Calculated properties

Compound	Case	Method	Remark	Result
non-crystalline O₀.₆₂₅Al₀.₂₅Si₀.₁₂₅	C interstitial (Cᵢ), site-averaged	HSE	this method failed its lab check; a learned potential made the glass; HSE06 spreads holes too much in silica	transition level above valence band (-1/-2) 4.47 eV; transition level below conduction band (-1/-2) 1.27 eV; transition level above valence band (+2/0) 2.86 eV; transition level below conduction band (+2/0) 2.88 eV; transition level above valence band (0/-2) 4.20 eV; transition level below conduction band (0/-2) 1.54 eV
non-crystalline O₀.₆₆₆₇Ti₀.₃₃₃₃	Cl replacing O (Cl_O), site-averaged	HSE	this method failed its lab check; a learned potential made the glass	transition level above valence band (+1/0) 3.59 eV; transition level below conduction band (+1/0) 0.65 eV; transition level above valence band (0/-1) 3.60 eV; transition level below conduction band (0/-1) 0.64 eV
non-crystalline O₀.₆Sc₀.₄	Nb replacing Sc (Nb_Sc), site-averaged	HSE	this method failed its lab check; a learned potential made the glass	transition level above valence band (+2/+1) 3.60 eV; transition level below conduction band (+2/+1) 1.89 eV; transition level above valence band (+1/0) 4.22 eV; transition level below conduction band (+1/0) 1.27 eV; transition level above valence band (0/-1) 4.69 eV; transition level below conduction band (0/-1) 0.80 eV
non-crystalline O₀.₆La₀.₂Al₀.₂	Co replacing Al (Co_Al), site-averaged	HSE	this method failed its lab check; a learned potential made the glass	transition level above valence band (+1/0) 0.85 eV; transition level below conduction band (+1/0) 4.42 eV; transition level above valence band (0/-1) 2.25 eV; transition level below conduction band (0/-1) 3.02 eV; transition level above valence band (-1/-2) 4.70 eV; transition level below conduction band (-1/-2) 0.56 eV
non-crystalline O₀.₆₃₆₄La₀.₁₈₁₈Hf₀.₁₈₁₈	C replacing O (C_O), site-averaged	HSE	this method failed its lab check; a learned potential made the glass	transition level above valence band (+2/+1) 2.89 eV; transition level below conduction band (+2/+1) 2.44 eV; transition level above valence band (+1/0) 3.39 eV; transition level below conduction band (+1/0) 1.95 eV; transition level above valence band (0/-1) 3.61 eV; transition level below conduction band (0/-1) 1.72 eV
non-crystalline O₀.₇₁₄₃Ta₀.₂₈₅₇	F interstitial (Fᵢ), site-averaged	r²SCAN	the same calculation in HSE06 failed its lab check; a learned potential made the glass	transition level above valence band (0/-1) 0.24 eV
non-crystalline O₀.₄₅₄₅Si₀.₃₆₃₆N₀.₁₈₁₈	O self-interstitial (Oᵢ), site-averaged	HSE	this method failed its lab check in oxides; a learned potential made the glass; HSE06 spreads holes too much in silica	transition level above valence band (+1/0) 0.56 eV; transition level below conduction band (+1/0) 4.90 eV; transition level above valence band (0/-1) 2.87 eV; transition level below conduction band (0/-1) 2.59 eV; transition level above valence band (-1/-2) 2.36 eV; transition level below conduction band (-1/-2) 3.10 eV
non-crystalline O₀.₆₆₆₇Si₀.₃₃₃₃	Ba replacing Si (Ba_Si), site-averaged	r²SCAN	the same calculation in HSE06 failed its lab check; a learned potential made the glass	transition level above valence band (0/-1) 2.81 eV; transition level above valence band (-1/-2) 3.37 eV; transition level above valence band (0/-2) 3.09 eV
amorphous Ga2O3	Nb on Ga's site, mean over sites	r²SCAN	the same calculation in HSE06 failed its lab check; a learned potential made the glass; only 3 of 6 sites gave a value	transition level above valence band (+1/-1) 3.16 eV
non-crystalline O₀.₆₆₆₇Ge₀.₃₃₃₃	Si replacing Ge (Si_Ge), site-averaged	HSE	this method failed its lab check; a learned potential made the glass; only 3 of 6 sites gave a value; often metastable; the carrier often lies away from the defect	transition level above valence band (0/-1) 5.42 eV; transition level below conduction band (0/-1) -0.26 eV
non-crystalline O₀.₇₅W₀.₂₅	Zr replacing W (Zr_W), site-averaged	r²SCAN	the same calculation in HSE06 failed its lab check; a learned potential made the glass	transition level above valence band (0/-1) 1.46 eV; transition level above valence band (-1/-2) 0.91 eV; transition level above valence band (-2/-3) 2.73 eV; transition level above valence band (0/-2) 1.18 eV
non-crystalline O₀.₅₇₁₄In₀.₁₄₂₉Ga₀.₁₄₂₉Zn₀.₁₄₂₉	Ru interstitial (Ruᵢ), site-averaged	HSE	this method failed its lab check; a learned potential made the glass	transition level above valence band (+3/+2) 2.06 eV; transition level below conduction band (+3/+2) 0.63 eV